Computed values

r²SCAN+rVV10 with HSE06 band edges predicts that C2/m TaSb2(001) on F-43m ZnSe(100) (remark: this method failed a lab check: a barrier's change between two metals on one substrate) has an n-type SBH of 0.851 eV and a p-type SBH of 1.49 eV.

DFT-r2SCAN gives the H impurity in Ag at T = 900 K a grain boundary segregation free energy of 0.158 eV, a lowest site segregation energy ΔE_seg of -0.237 eV and a volume increase per atom of solute in solid solution of 3.13 Å³.

r²SCAN+rVV10 with HSE06 band edges predicts that Sc2O3 (100) on a tetragonal ZrO2 (001) substrate has a valence-band offset (film minus the substrate) of 0.659 eV and a conduction-band offset (film minus the substrate) of 0.652 eV.

r²SCAN with hybrid band edges predicts that a-Nd2O3 in contact with GaN (remark: a learned potential made the glass; 4f levels left out) has a valence-band offset (semiconductor minus the insulator) of 0.129 eV.

r²SCAN+rVV10 predicts that the Ba2ZnN2 (110)/AgAlTe2 (110) interface has a separation work of 0.894 J/m2, a shortest distance across the interface of 1.84 Å and a potential step due to the interface dipole of -2.10 eV.

r²SCAN+rVV10 predicts that P-3m1 BaMg2As2(0001) on P63/m LaBr3(10-10) has a separation work of 0.330 J/m2, a shortest distance across the interface of 2.77 Å and a potential step due to the interface dipole of -0.386 eV.

r²SCAN+rVV10 gives the InSe (0001) (P-6m2)/CaAgP (10-10) interface a separation work of 0.601 J/m2, a shortest distance across the interface of 2.62 Å and a potential step due to the interface dipole of 0.432 eV.

r²SCAN+rVV10 gives the ZnCN2 (100)/Si3Ge (210) [diamond structure (310)] interface a separation work of 1.47 J/m2, a shortest distance across the interface of 1.83 Å and a potential step due to the interface dipole of -0.200 eV.

r²SCAN+rVV10 with HSE06 band edges gives the Au (111)/Bi2O2Te (103) interface (remark: this method failed a lab check: a barrier's change between two metals on one substrate) a p-type SBH of 0.476 eV.

r²SCAN+rVV10 gives the Ta (110)/GaP (110) interface (remark: this method failed a lab check: work of separation) a separation work of 3.18 J/m2.

r²SCAN+rVV10 gives the WC (10-11)/TiSi2 (111) (Fddd) interface a separation work of 3.78 J/m2, a shortest distance across the interface of 1.94 Å and a contact potential difference of -0.377 eV.

r²SCAN+rVV10 with HSE06 band edges predicts that P4/nmm PrSF(001) on Fd-3m CoAl2O4(100) (remark: 4f levels left out) has a valence-band offset (film minus the substrate) of -0.0953 eV and a conduction-band offset (film minus the substrate) of -3.11 eV.

r²SCAN+rVV10 with HSE06 band edges predicts that BaHCl (001) on a SnO2 (100) substrate has a valence-band offset (film minus the substrate) of 2.31 eV and a conduction-band offset (film minus the substrate) of 3.89 eV.

r²SCAN with hybrid band edges predicts that a-Al0.9Sn0.1O1.55 in contact with GaN (remark: a learned potential made the glass; this method failed a lab check: barrier for electrons) has a conduction-band offset (insulator minus the semiconductor) of 1.26 eV.

r²SCAN+rVV10 gives P-4m2 AlInAs2(100) [zincblende (110)] on F-43m NbFeSb(110) a separation work of 2.44 J/m2, a shortest distance across the interface of 2.37 Å and a potential step due to the interface dipole of 0.122 eV.

r²SCAN+rVV10 predicts that the AgCl (100)/Bi2O3 (10-1) interface has a separation work of 0.541 J/m2, a shortest distance across the interface of 2.19 Å and a potential step due to the interface dipole of 1.07 eV.

r²SCAN+rVV10 with HSE06 band edges gives the Be (10-10)/cubic LaAlO3 (110) interface (remark: this method failed a lab check: a barrier's change between two metals on one substrate) an n-type SBH of 0.741 eV and a p-type SBH of 4.13 eV.

r²SCAN+rVV10 with HSE06 band edges predicts that TlBiS2 (0001) on a NaInSe2 (01-12) substrate has a valence-band offset (film minus the substrate) of 1.00 eV and a conduction-band offset (film minus the substrate) of -0.383 eV.

r²SCAN+rVV10 with HSE06 band edges predicts that the NbSi2 (10-10)/MnF2 (100) interface (remark: this method failed a lab check: a barrier's change between two metals on one substrate) has an n-type SBH of 2.12 eV and a p-type SBH of 2.70 eV.

DFT-r2SCAN predicts that a NbSi2 contact to Ge (111) has a specific interface energy γi of 1.87 J/m2.

r²SCAN+rVV10 gives I4/mmm Pt2Si(101) on Fd-3m LaNi2(110) a separation work of 3.36 J/m2, a shortest distance across the interface of 2.26 Å and a contact potential difference of 2.12 eV.

HSE06 with r²SCAN's spin-orbit shift predicts that a bilayer with Bi2Te2S on top of HfS2 has a calculated energy gap of the bottom layer of 2.01 eV.

r²SCAN+rVV10 gives Pm-3n Nb3Au(100) on Pnma Cs2S(100) a shortest distance across the interface of 2.46 Å and a potential step due to the interface dipole of 4.17 eV.

an optimally tuned hybrid (PBE-based, with a spin-orbit correction) gives Hg3SiS2F6 in P-3m1, no. 164 a calculated lowest direct band gap minus fundamental band gap from the optimally tuned hybrid of 0.38 eV.